## clean (100)-oriented TiN surface, bis(ethylcyclopentadienyl)ruthenium adsorbed on a full inhibitor layer of 1,3-diisopropylimidazol-2-ylidene (bound by IiPr → C9H15N2* + ½ H2; 1.7 per nm²), supercell area of 1.78 nm²
transition-state theory on optB88-vdW//r2SCAN+rVV10 results
remark: not checked against measurements; with estimated vibrations
molecular desorption activation energy from the local Arrhenius slope at 250 °C: 1.04 eV
decadic logarithm of the molecular desorption rate constant in s⁻¹ at 150 °C: 5.8
decadic logarithm of the molecular desorption rate constant in s⁻¹ at 250 °C: 8.2
decadic logarithm of the molecular desorption rate constant in s⁻¹ at 350 °C: 9.8

## native oxide of Co metal (wurtzite CoO(0001) model, 5.7 bridging OH groups per nm²), tricarbonyl(trimethylenemethane)ruthenium adsorbed on a full inhibitor layer of 3-hexyne (bound by hexyne + H* → C6H11*; 2.8 per nm²), less one molecule per cell,, supercell area of 1.40 nm²
transition-state theory on HSE06-D3(BJ)//r2SCAN+rVV10 results
remark: not checked against measurements; with estimated vibrations
molecular desorption activation energy from the local Arrhenius slope at 250 °C: 0.56 eV
decadic logarithm of the molecular desorption rate constant in s⁻¹ at 150 °C: 10.8
decadic logarithm of the molecular desorption rate constant in s⁻¹ at 250 °C: 12.1
decadic logarithm of the molecular desorption rate constant in s⁻¹ at 350 °C: 13.0

## uncovered cubic TaN(100) in a distorted form, MoCl5 adsorbed on a full inhibitor layer of butylphosphonic acid (bound by BuPO3H2 → PC4H10O3* + ½ H2; 5.2 per nm²), less one molecule per cell,, supercell area of 1.54 nm²
transition-state theory on r2SCAN+rVV10 results
remark: not checked against measurements; each molecule is taken to wait as the bound ion; the adsorbed precursor is ionized, so this holds only at about one per cell; the ideal slab's distortion is peculiar to this cell; the reference layer relaxed to a lower form; with estimated vibrations
molecular desorption activation energy from the local Arrhenius slope at 400 °C: 2.30 eV
log10 of the desorption prefactor of the molecularly adsorbed species in s⁻¹ at 400 °C: 16.8
decadic logarithm of the molecular desorption rate constant in s⁻¹ at 250 °C: -5.3
decadic logarithm of the molecular desorption rate constant in s⁻¹ at 400 °C: -0.4
decadic logarithm of the molecular desorption rate constant in s⁻¹ at 550 °C: 2.7

## amorphous SiO2 surface bearing 4.1 OH groups per nm², dicarbonyl(cyclopentadienyl)cobalt adsorbed on a full inhibitor layer of acetic acid (bound by AcOH + OH* → C2H3O2* + H2O; 3.4 per nm²), less one molecule per cell,, supercell area of 1.45 nm²
transition-state theory on HSE06-D3(BJ)//r2SCAN+rVV10 results
remark: not checked against measurements; one patch of a glass that a learned potential made; the slab has a lower form; with estimated vibrations
molecular desorption activation energy from the local Arrhenius slope at 250 °C: 0.56 eV
decadic logarithm of the molecular desorption rate constant in s⁻¹ at 150 °C: 10.5
decadic logarithm of the molecular desorption rate constant in s⁻¹ at 250 °C: 11.8
decadic logarithm of the molecular desorption rate constant in s⁻¹ at 350 °C: 12.6

## hydroxylated wz-ZnO(0001) slab with a bridging OH surface density of 5.6 nm⁻², HfCl4 adsorbed on a full inhibitor layer of (dimethylamino)trimethylsilane (bound by SiMe3(NMe2) + H* → SiC3H9* + C2H7N; 2.8 per nm²), less one molecule per cell,, supercell area of 1.44 nm²
transition-state theory on optB88-vdW//r2SCAN+rVV10 results
remark: not checked against measurements; the polar slab has an unscreened field; with estimated vibrations
molecular desorption activation energy from the local Arrhenius slope at 250 °C: 3.40 eV
decadic logarithm of the molecular desorption rate constant in s⁻¹ at 150 °C: -22.6
decadic logarithm of the molecular desorption rate constant in s⁻¹ at 250 °C: -14.8
decadic logarithm of the molecular desorption rate constant in s⁻¹ at 350 °C: -9.6

## bare Cu(111), RuO4 adsorbed on a full inhibitor layer of butyltrihydroxysilane (bound by Si(nBu)(OH)3 → SiC4H11O3* + ½ H2; 5.4 per nm²), 1.48 nm² cell
transition-state theory on r2SCAN+rVV10 results
remark: not checked against measurements; the reference layer relaxed to a lower form; with estimated vibrations
molecular desorption activation energy from the local Arrhenius slope at 250 °C: 0.46 eV
log10 of the desorption prefactor of the molecularly adsorbed species in s⁻¹ at 250 °C: 15.4
decadic logarithm of the molecular desorption rate constant in s⁻¹ at 150 °C: 9.9
decadic logarithm of the molecular desorption rate constant in s⁻¹ at 250 °C: 11.0
decadic logarithm of the molecular desorption rate constant in s⁻¹ at 350 °C: 11.7

## bare W(110), bis(acetylacetonato)dioxomolybdenum adsorbed on a full inhibitor layer of acetic acid (bound by AcOH → C2H3O2* + ½ H2; 7.4 per nm²), 1.48 nm² cell
transition-state theory on rev-vdW-DF2//r2SCAN+rVV10 results
remark: not checked against measurements; with estimated vibrations
molecular desorption activation energy from the local Arrhenius slope at 250 °C: 0.59 eV
decadic logarithm of the molecular desorption rate constant in s⁻¹ at 150 °C: 11.5
decadic logarithm of the molecular desorption rate constant in s⁻¹ at 250 °C: 12.9

## amorphous WO3 with 4.1 OH per nm² (a model of tungsten's native oxide), carrying the product of O-H* + Ru(EtCp)(dmpd) → O-Ru(EtCp)* + Hdmpd, H2 adsorbed, supercell area of 1.46 nm²
transition-state theory on r2SCAN+rVV10 results
remark: not checked against measurements; one patch of a glass that a learned potential made; the precursor's own reaction is doubtful
molecular desorption activation energy from the local Arrhenius slope at 250 °C: 0.37 eV
log10 of the desorption prefactor of the molecularly adsorbed species in s⁻¹ at 250 °C: 15.4
decadic logarithm of the molecular desorption rate constant in s⁻¹ at 150 °C: 11.0
decadic logarithm of the molecular desorption rate constant in s⁻¹ at 250 °C: 11.8
decadic logarithm of the molecular desorption rate constant in s⁻¹ at 350 °C: 12.4
decadic logarithm of the molecular desorption rate constant in s⁻¹ at 450 °C: 12.8